{"compound": "Ba4CuIr2O9", "space_group": "P1", "method": "HSE", "maximum magnitude of the atomic-sphere moment μ(Cu) [μB]": 0.69}
{"compound": "zirconium niobium boride (Zr₂NbB₆)", "space_group": "P6/mmm", "method": "r²SCAN", "unscreened free-carrier plasma energy ħω_p [eV]": 6.28, "smallest eigenvalue of the unscreened plasma frequency tensor [eV]": 5.58, "lowest plasmon energy [eV]": 21.65, "solar absorptivity of the opaque material [%]": 40, "T_vis of a 10 nm film [%]": 25, "spectral width of the indefinite-permittivity range [eV]": 0.00}
{"compound": "Ba6Sb2AsSe", "space_group": "P21/c", "method": "r2SCAN+rVV10", "saturation magnetisation μ_0M_s [T]": 0.027, "P(EF) [%]": 94}
{"compound": "Mn-Ag-Au compound MnAg₂Au₉", "space_group": "P4/mmm", "method": "r²SCAN", "formation energy from the elements [eV per atom]": -0.11}
{"compound": "yttrium bismuth oxide (YBiO₃)", "space_group": "C2/m", "method": "r²SCAN", "ΔE(VB1–VB2) [eV]": 0.29}
{"compound": "barium titanium nitride (Ba₇TiN₆)", "space_group": "Pbcn", "method": "r²SCAN", "shortest Ti–N bond length [angstrom]": 1.95, "shortest Ba–N bond length [angstrom]": 2.58}
{"compound": "Hf-Zr-Cu-Zn compound HfZrCuZn", "space_group": "F4̄3m", "method": "r²SCAN", "magnetic moment [μB per atom]": 0.00}
{"compound": "yttrium aluminum oxide (YAlO₃)", "space_group": "Imma", "method": "HSE", "calculated direct band gap [eV]": 6.02, "calculated SOC-corrected band gap [eV]": 6.02}
{"compound": "Ac₂Fe₂Ge₂C", "space_group": "C2/m", "method": "r²SCAN", "Ge NQCC (absolute value) [MHz]": 40.2, "highest Ge NQR frequency [MHz]": 6.36, "zz component of the C electric-field-gradient tensor in its principal axis system [×10²¹ V/m²]": -2.44, "C quadrupolar asymmetry parameter ηQ": 0.12}
{"compound": "lead thorium nitride (PbTh₂N₂)", "space_group": "I4/mmm", "method": "r²SCAN", "Im ε_inter at ħω = 0.5 eV": 82, "Im ε_inter at ħω = 0.75 eV": 19, "Im ε_inter at ħω = 1 eV": 5.8, "Im ε_inter at ħω = 1.25 eV": 2.6, "Im ε_inter at ħω = 1.5 eV": 2.0, "Im ε_inter at ħω = 2 eV": 1.1}
{"compound": "barium cadmium antimonide (BaCdSb₂)", "space_group": "I4/mmm", "method": "r2SCAN+rVV10", "rigidity modulus [GPa]": 26.8, "Young modulus [GPa]": 65.9, "transverse contraction ratio": 0.23, "theoretical density [g/cm^3]": 6.45, "modulus of hydrostatic compression [GPa]": 39.3, "universal anisotropic index": 0.24, "lab value": "density = 6.56 g/cm³ (SrZnBi2 type, single crystal, X-ray density, X-ray diffraction)"}
{"compound": "Ba3AgSn3", "space_group": "C2/m", "method": "r²SCAN", "Fermi-level DOS including spin-orbit effects [per eV per atom]": 0.40}